Task: estimate the r²SCAN result for a Ga atom (bonded to 4 O; 3.71 Å from the defect) at an O vacancy holding one H (charge +1; as H on metal; the missing O was bonded to 2 In and 1 Ga; nearest metals Ga at 1.8 Å, In at 2.2 Å, In at 3.0 Å, Ga at 3.7 Å and Ga at 3.7 Å) in amorphous InGaZnO4 (remark: not checked against measurements; a learned potential made the glass; without the cell's charged background, about 0.2 eV higher per unit of positive charge; with the core hole its sign may differ).
Answer: initial-state Ga 1s binding-energy shift (relative to its element's mean in the defect-free film) 0.15 eV and initial-state Ga 1s binding-energy shift (relative to the same atom without the defect) 0.07 eV

Q: What does r²SCAN give for a Ga atom (bonded to 3 O; to 4 O without the defect; 2.42 Å from the defect) at an O vacancy holding one H (charge +1; as H on metal; the missing O was bonded to 2 Ga and 1 Zn; nearest metals Ga at 1.9 Å, Zn at 1.9 Å, Ga at 2.4 Å, Ga at 3.7 Å and Zn at 3.9 Å) in amorphous oxide with a metal composition of In:Ga:Zn = 1:3:2 (remark: not checked against measurements; a learned potential made the glass; without the cell's charged background, about 0.2 eV higher per unit of positive charge; with the core hole its sign may differ)?
A: The initial-state Ga 1s binding-energy shift (relative to its element's mean in the defect-free film) is 0.97 eV and the initial-state Ga 1s binding-energy shift (relative to the same atom without the defect) is 1.22 eV.

Q: What does r²SCAN give for a Ga atom (bonded to 4 O; 3.21 Å from the defect) at interstitial H (charge -1; as a hydroxyl; nearest metals Ga at 2.5 Å, Ga at 2.7 Å, In at 2.8 Å, In at 3.0 Å and Ga at 3.2 Å) in amorphous oxide with a metal composition of In:Ga:Zn = 2:3:1 (remark: not checked against measurements; a learned potential made the glass; it may ionize in a larger cell; metals trap two of the electrons, and in HSE06 such forms are almost never as stable as charge +1; without the cell's charged background, about 0.2 eV higher per unit of positive charge; with the core hole its sign may differ)?
A: The initial-state Ga 1s binding-energy shift (relative to its element's mean in the defect-free film) is -0.21 eV and the initial-state Ga 1s binding-energy shift (relative to the same atom without the defect) is 0.08 eV.

Task: estimate the r²SCAN result for a Ga atom (bonded to 4 O; 2.50 Å from the defect) at interstitial H (charge -1; as a hydroxyl; nearest metals Ga at 2.5 Å, Zn at 2.6 Å, Zn at 2.6 Å, In at 2.6 Å and Zn at 2.7 Å) in amorphous oxide with a metal composition of In:Ga:Zn = 1:1:4 (remark: not checked against measurements; a learned potential made the glass; it may ionize in a larger cell; metals trap two of the electrons, and in HSE06 such forms are almost never as stable as charge +1; without the cell's charged background, about 0.2 eV higher per unit of positive charge; with the core hole its sign may differ).
Answer: initial-state Ga 1s binding-energy shift (relative to its element's mean in the defect-free film) 0.09 eV and initial-state Ga 1s binding-energy shift (relative to the same atom without the defect) 0.01 eV

Q: What does r²SCAN give for a Ga atom (bonded to 5 O; 3.77 Å from the defect) at interstitial H (charge -1; as H on metal; nearest metals Ga at 1.8 Å, In at 1.8 Å, In at 2.9 Å, Ga at 3.0 Å and Ga at 3.3 Å) in In-Ga-O in the amorphous phase (In:Ga at. ratio 2:1) (remark: not checked against measurements; a learned potential made the glass; usually not the lowest form at this charge; without the cell's charged background, about 0.2 eV higher per unit of positive charge; with the core hole its sign may differ)?
A: The initial-state Ga 1s binding-energy shift (relative to its element's mean in the defect-free film) is -0.12 eV and the initial-state Ga 1s binding-energy shift (relative to the same atom without the defect) is 0.03 eV.

Task: estimate the r²SCAN result for a Ga atom (bonded to 4 O; 2.77 Å from the defect) at an O vacancy (charge +2; the missing O was bonded to 2 In and 1 Ga; nearest metals In at 2.4 Å, Ga at 2.6 Å, Ga at 2.8 Å, In at 3.0 Å and Ga at 3.2 Å) in amorphous In-Ga-Zn oxide (In:Ga:Zn = 1:2:1) (remark: not checked against measurements; a learned potential made the glass; without the cell's charged background, about 0.2 eV higher per unit of positive charge; with the core hole its sign may differ).
Answer: initial-state Ga 1s binding-energy shift (relative to its element's mean in the defect-free film) 0.45 eV and initial-state Ga 1s binding-energy shift (relative to the same atom without the defect) 0.21 eV

Task: estimate the r²SCAN result for a Ga atom (bonded to 4 O; 3.88 Å from the defect) at interstitial H (charge -1; as a hydroxyl; nearest metals Zn at 2.3 Å, Zn at 2.4 Å, Ga at 2.4 Å, Zn at 2.7 Å and Zn at 2.9 Å) in amorphous oxide with a metal composition of In:Ga:Zn = 1:3:6 (remark: not checked against measurements; a learned potential made the glass; metals trap two of the electrons, and in HSE06 such forms are almost never as stable as charge +1; without the cell's charged background, about 0.2 eV higher per unit of positive charge; with the core hole its sign may differ).
Answer: initial-state Ga 1s binding-energy shift (relative to its element's mean in the defect-free film) 0.10 eV and initial-state Ga 1s binding-energy shift (relative to the same atom without the defect) 0.02 eV

Task: estimate the r²SCAN result for a Ga atom (bonded to 4 O; 2.62 Å from the defect) at interstitial H (charge +1; as a hydroxyl; nearest metals Zn at 2.4 Å, Zn at 2.5 Å, In at 2.5 Å, Zn at 2.5 Å and Ga at 2.6 Å) in amorphous oxide with a metal composition of In:Ga:Zn = 5:1:6 (remark: not checked against measurements; a learned potential made the glass; without the cell's charged background, about 0.2 eV higher per unit of positive charge; with the core hole its sign may differ).
Answer: initial-state Ga 1s binding-energy shift (relative to its element's mean in the defect-free film) 0.00 eV and initial-state Ga 1s binding-energy shift (relative to the same atom without the defect) 0.15 eV

Q: What does r²SCAN give for a Ga atom (neighbours O at 1.81, 1.84, 1.85 and 1.92 Å; nearest metal In at 3.09 Å; 2.06 Å from the defect) at an O vacancy (charge +2; the missing O was bonded to 1 In and 2 Ga; nearest metals Ga at 2.1 Å, In at 2.3 Å, Ga at 2.8 Å, In at 3.4 Å and Ga at 3.4 Å) in In-Ga-O in the amorphous phase (In:Ga at. ratio 3:1) (remark: not checked against measurements; a learned potential made the glass; includes a lasting rearrangement of the glass; without the cell's charged background, about 0.2 eV higher per unit of positive charge; with the core hole its sign may differ)?
A: The initial-state Ga 1s binding-energy shift (relative to its element's mean in the defect-free film) is 0.38 eV and the initial-state Ga 1s binding-energy shift (relative to the same atom without the defect) is 0.46 eV.

Q: What does r²SCAN give for a Ga atom (bonded to 4 O and 1 H; to 5 O without the defect; 2.04 Å from the defect) at an O vacancy holding one H (charge +1; as H on metal; the missing O was bonded to 3 Ga; nearest metals Ga at 1.7 Å, Ga at 2.0 Å, Ga at 2.0 Å, Ga at 2.9 Å and Ga at 3.1 Å) in am-Ga2O3 (remark: not checked against measurements; a learned potential made the glass; without the cell's charged background, about 0.2 eV higher per unit of positive charge; with the core hole its sign may differ)?
A: The initial-state Ga 1s binding-energy shift (relative to its element's mean in the defect-free film) is 0.47 eV and the initial-state Ga 1s binding-energy shift (relative to the same atom without the defect) is 0.56 eV.

Q: What does r²SCAN give for a Ga atom (bonded to 4 O; 3.49 Å from the defect) at interstitial H (charge -1; as a hydroxyl; nearest metals Ga at 2.4 Å, Zn at 2.5 Å, Zn at 2.5 Å, Zn at 2.6 Å and Zn at 3.0 Å) in Ga-Zn-O in the amorphous phase (Ga:Zn at. ratio 1:2) (remark: not checked against measurements; a learned potential made the glass; it may ionize in a larger cell; metals trap two of the electrons, and in HSE06 such forms are almost never as stable as charge +1; without the cell's charged background, about 0.2 eV higher per unit of positive charge; with the core hole its sign may differ)?
A: The initial-state Ga 1s binding-energy shift (relative to its element's mean in the defect-free film) is 0.08 eV and the initial-state Ga 1s binding-energy shift (relative to the same atom without the defect) is -0.11 eV.

Q: What does r²SCAN give for a Ga atom (neighbours O at 1.80, 1.87 and 1.90 Å; H at 1.59 Å; nearest metal In at 3.03 Å; 1.59 Å from the defect) at an O vacancy holding one H (charge -1; as H on metal; the missing O was bonded to 2 In and 1 Ga; nearest metals Ga at 2.0 Å, In at 2.7 Å, In at 3.0 Å, In at 3.1 Å and In at 3.4 Å) in amorphous oxide with a metal composition of In:Ga:Zn = 10:1:1 (remark: not checked against measurements; a learned potential made the glass; it may ionize in a larger cell; metals trap two of the electrons, and in HSE06 such forms are almost never as stable as charge +1; includes a lasting rearrangement of the glass; without the cell's charged background, about 0.2 eV higher per unit of positive charge; with the core hole its sign may differ)?
A: The initial-state Ga 1s binding-energy shift (relative to its element's mean in the defect-free film) is 0.34 eV and the initial-state Ga 1s binding-energy shift (relative to the same atom without the defect) is 0.49 eV.

Q: What does r²SCAN give for a Ga atom (bonded to 5 O; 2.96 Å from the defect) at interstitial H (charge -1; as a hydroxyl; nearest metals Zn at 2.3 Å, Zn at 2.5 Å, In at 2.5 Å, In at 2.8 Å and Ga at 3.0 Å) in amorphous In-Ga-Zn oxide (In:Ga:Zn = 3:1:1) (remark: not checked against measurements; a learned potential made the glass; metals trap two of the electrons, and in HSE06 such forms are almost never as stable as charge +1; includes a lasting rearrangement of the glass; without the cell's charged background, about 0.2 eV higher per unit of positive charge; with the core hole its sign may differ)?
A: The initial-state Ga 1s binding-energy shift (relative to its element's mean in the defect-free film) is 0.07 eV and the initial-state Ga 1s binding-energy shift (relative to the same atom without the defect) is 0.26 eV.

Q: What does r²SCAN give for a Ga atom (bonded to 4 O; 3.68 Å from the defect) at interstitial H (charge -1; as a hydroxyl; nearest metals Zn at 2.5 Å, In at 2.8 Å, In at 2.8 Å, Ga at 3.0 Å and Ga at 3.1 Å) in amorphous oxide with a metal composition of In:Ga:Zn = 4:1:1 (remark: not checked against measurements; a learned potential made the glass; it may ionize in a larger cell; metals trap two of the electrons, and in HSE06 such forms are almost never as stable as charge +1; without the cell's charged background, about 0.2 eV higher per unit of positive charge; with the core hole its sign may differ)?
A: The initial-state Ga 1s binding-energy shift (relative to its element's mean in the defect-free film) is -0.15 eV and the initial-state Ga 1s binding-energy shift (relative to the same atom without the defect) is -0.22 eV.

Q: What does r²SCAN give for a Ga atom (bonded to 5 O; 1.96 Å from the defect) at an O vacancy (charge +2; the missing O was bonded to 2 Ga and 1 Zn; nearest metals Ga at 2.0 Å, Zn at 2.4 Å, Ga at 2.9 Å, Ga at 3.0 Å and Ga at 3.1 Å) in Ga-Zn-O in the amorphous phase (Ga:Zn at. ratio 5:1) (remark: not checked against measurements; a learned potential made the glass; includes a lasting rearrangement of the glass; without the cell's charged background, about 0.2 eV higher per unit of positive charge; with the core hole its sign may differ)?
A: The initial-state Ga 1s binding-energy shift (relative to its element's mean in the defect-free film) is 0.41 eV and the initial-state Ga 1s binding-energy shift (relative to the same atom without the defect) is 0.40 eV.

Task: estimate the r²SCAN result for a Ga atom (bonded to 4 O; to 5 O without the defect; 3.89 Å from the defect) at an O vacancy (charge +2; the missing O was bonded to 2 In, 1 Ga and 1 Zn; nearest metals Zn at 1.9 Å, Ga at 2.0 Å, In at 2.4 Å, In at 2.6 Å and Ga at 3.3 Å) in amorphous oxide with a metal composition of In:Ga:Zn = 2:1:2 (remark: not checked against measurements; a learned potential made the glass; without the cell's charged background, about 0.2 eV higher per unit of positive charge; with the core hole its sign may differ).
Answer: initial-state Ga 1s binding-energy shift (relative to its element's mean in the defect-free film) 0.21 eV and initial-state Ga 1s binding-energy shift (relative to the same atom without the defect) -0.06 eV